Calculations on chalcopyrite GaCuSe₂ (under biaxial strain of +1.5% in the (001) plane, other dimensions fixed) with DFT-PBE yield a lowest optical phonon at the zone centre (negative if imaginary) of 63.56 cm⁻¹. Calculations on ordered Hf₀.₅Zr₀.₅Ge₀.₅Sn₀.₅O₄ (#82) with DFT-PBEsol yield a lowest optical phonon at the zone centre (negative if imaginary) of 47.03 cm⁻¹. With vdW-DF-C09, we obtain for L12 Ir₃Ta (#221) a lowest optical phonon at the zone centre (negative if imaginary) of 129.7 cm⁻¹. With SevenNet-l3i5 (machine-learned potential), we obtain for VAlCu₄O₈ (#10) a lowest optical phonon at the zone centre (negative if imaginary) of -175.2 cm⁻¹. With PBE+D3(BJ), we obtain for moncheite (PtTe₂) a lowest optical phonon at the zone centre (negative if imaginary) of 103.5 cm⁻¹. With MACE-MPA-0 (machine-learned potential), we obtain for Al₂CuNi (#123) (under biaxial strain of +1% in the (100) plane, other dimensions fixed) a lowest optical phonon at the zone centre (negative if imaginary) of 123.8 cm⁻¹. Calculations on AlBP2 (P-4m2) with PET-OMat-S (machine-learned potential) yield a lowest optical phonon at the zone centre (negative if imaginary) of 202.8 cm⁻¹. With Tersoff (force field), we obtain for β-SiC (under biaxial strain of +1% in the (001) plane) a lowest optical phonon at the zone centre (negative if imaginary) of 953.3 cm⁻¹. Calculations on α-Zr (P63/mmc) (+3% biaxial strain in the (10-10) plane, other dimensions held) with DFT-PBE yield a lowest optical phonon at the zone centre (negative if imaginary) of 75.91 cm⁻¹. Calculations on NbHf₃N₄ (#65) with PET-OMAD-S (machine-learned potential) yield a lowest optical phonon at the zone centre (negative if imaginary) of 29.90 cm⁻¹. With PET-MAD-S 1.6 (machine-learned potential), we obtain for pyrite-type PtSb2 (Pa-3) a lowest optical phonon at the zone centre (negative if imaginary) of 68.77 cm⁻¹. With DFT-PBE, we obtain for ZrSiO4 (I41/amd) a lowest optical phonon at the zone centre (negative if imaginary) of 137.6 cm⁻¹, a mean electronic relative permittivity of 4.161, a long-wavelength refractive index (mean over directions) of 2.040 and a birefringence (extraordinary less ordinary index) of 0.059. In the lab, ZrSiO4 (I41/amd) shows an electronic permittivity of 3.84 (zircon, above 10^12 Hz), a refractive index of 1.95 (zircon, average value) and a size of the birefringence of 0.059 (zircon, at 589 nm).